* amorphous In-Ga oxide (In:Ga = 1:2), O atom (bonded to 1 In and 2 Ga; to 2 In and 1 Ga without the defect; 1.51 Å from the defect) at an O vacancy holding one H (charge -1; as H on metal; the missing O was bonded to 3 Ga; nearest metals Ga at 2.0 Å, Ga at 2.0 Å, Ga at 2.6 Å, In at 3.2 Å and Ga at 3.3 Å): LAK on r2SCAN geometries (remark: such values missed their lab check; a learned potential made the glass; metals trap two of the electrons, and in HSE06 such forms are almost never as stable as charge +1) NQCC C_Q for ¹⁷O 4.58 MHz
* In-Ga-Zn oxide (amorphous, 5:1:6 metal atomic ratio), O atom (bonded to 2 In and 2 Zn; 3.27 Å from the defect) at interstitial H (charge -1; as a hydroxyl; nearest metals Zn at 2.6 Å, In at 2.7 Å, Ga at 2.8 Å, Zn at 2.8 Å and In at 2.8 Å): r²SCAN (remark: such values missed their lab check; a learned potential made the glass; it may ionize in a larger cell; metals trap two of the electrons, and in HSE06 such forms are almost never as stable as charge +1) NQCC C_Q for ¹⁷O 2.67 MHz, asymmetry η_Q of the quadrupole coupling tensor 0.42
* a-In-Zn-O (cation ratio In:Zn = 1:2), O atom (bonded to 3 In and 1 Zn at 1.89 to 2.36 Å), defect-free, melt-quenched sample 5: HSE06 on r2SCAN geometries (remark: such values missed their lab check; a learned potential made the glass) NQCC C_Q for ¹⁷O 1.32 MHz
* a-Ga-Zn-O (cation ratio Ga:Zn = 2:1), O atom (bonded to 3 Ga; 3.50 Å from the defect) at an O vacancy (charge 0; the missing O was bonded to 2 Ga and 1 Zn; nearest metals Ga at 1.4 Å, Ga at 1.6 Å, Zn at 2.4 Å, Ga at 3.1 Å and Ga at 3.3 Å): HSE06 on r2SCAN geometries (remark: such values missed their lab check; a learned potential made the glass) NQCC C_Q for ¹⁷O 5.46 MHz
* amorphous Ga-Zn oxide (Ga:Zn = 1:1), O atom (bonded to 2 Ga and 1 Zn; 3.47 Å from the defect) at interstitial H (charge -1; as H on metal; nearest metals Zn at 1.7 Å, Zn at 1.7 Å, Ga at 3.1 Å, Ga at 3.2 Å and Ga at 3.4 Å): HSE06 on r2SCAN geometries (remark: such values missed their lab check; a learned potential made the glass; usually not the lowest form at this charge) NQCC C_Q for ¹⁷O 4.33 MHz
* a-In-Zn-O (cation ratio In:Zn = 2:1), O atom (bonded to 3 In and 1 Zn; 3.03 Å from the defect) at interstitial H (charge +1; as a hydroxyl; nearest metals In at 2.7 Å, In at 2.8 Å, Zn at 2.8 Å, In at 2.9 Å and In at 3.1 Å): LAK on r2SCAN geometries (remark: such values missed their lab check; a learned potential made the glass; the sign means little, as η is near 1) NQCC C_Q for ¹⁷O -2.42 MHz
* In-Ga-Zn oxide (amorphous, 1:4:1 metal atomic ratio), O atom (bonded to 3 Ga; 2.89 Å from the defect) at an O vacancy (charge +2; the missing O was bonded to 2 Ga and 1 Zn; nearest metals Ga at 2.2 Å, Zn at 2.5 Å, Ga at 2.9 Å, Ga at 3.0 Å and Ga at 3.2 Å): r²SCAN (remark: such values missed their lab check; a learned potential made the glass; includes a lasting rearrangement of the glass) NQCC C_Q for ¹⁷O 5.84 MHz, asymmetry η_Q of the quadrupole coupling tensor 0.36
* In-Ga-Zn oxide (amorphous, 2:1:2 metal atomic ratio), O atom (bonded to 1 In, 1 Ga and 2 Zn at 1.88 to 2.22 Å), defect-free, melt-quenched sample 6: r²SCAN (remark: such values missed their lab check; a learned potential made the glass) NQCC C_Q for ¹⁷O -0.98 MHz, asymmetry η_Q of the quadrupole coupling tensor 0.71
* amorphous In-Ga-Zn oxide (In:Ga:Zn = 2:3:1), O atom (bonded to 1 In and 2 Ga; 3.83 Å from the defect) at interstitial H (charge -1; as H on metal; nearest metals Ga at 1.6 Å, In at 2.0 Å, Zn at 3.0 Å, Ga at 3.1 Å and In at 3.5 Å): LAK on r2SCAN geometries (remark: such values missed their lab check; a learned potential made the glass; usually not the lowest form at this charge; includes a lasting rearrangement of the glass) NQCC C_Q for ¹⁷O 5.35 MHz
* amorphous In-Ga-Zn oxide (In:Ga:Zn = 3:2:1), O atom (bonded to 3 In at 2.04 to 2.10 Å), defect-free, quenched sample 3: HSE06 on r2SCAN geometries (remark: such values missed their lab check; a learned potential made the glass) NQCC C_Q for ¹⁷O 5.81 MHz
* a-In-Ga-O (cation ratio In:Ga = 1:1), O atom (bonded to 2 In and 2 Ga; 2.89 Å from the defect) at an O vacancy with one H 2.1 Å away (charge -1; as H on metal; the missing O was bonded to 3 Ga; the metals nearest to the vacant site are Ga at 1.7 Å, In at 1.7 Å, Ga at 2.7 Å, Ga at 3.3 Å and Ga at 3.4 Å): HSE06 on r2SCAN geometries (remark: such values missed their lab check; a learned potential made the glass; metals trap two of the electrons, and in HSE06 such forms are almost never as stable as charge +1; includes a lasting rearrangement of the glass) NQCC C_Q for ¹⁷O 3.16 MHz
* amorphous In-Ga-Zn oxide (In:Ga:Zn = 5:1:3), O atom (bonded to 2 In and 2 Zn; to 3 In and 1 Zn without the defect; 3.35 Å from the defect) at an O vacancy with one H 3.7 Å away (charge +1; as H on metal; the missing O was bonded to 3 In and 1 Zn; the metals nearest to the vacant site are Zn at 1.6 Å, In at 2.1 Å, In at 2.6 Å, Zn at 3.0 Å and In at 3.0 Å): HSE06 on r2SCAN geometries (remark: such values missed their lab check; a learned potential made the glass) NQCC C_Q for ¹⁷O 5.00 MHz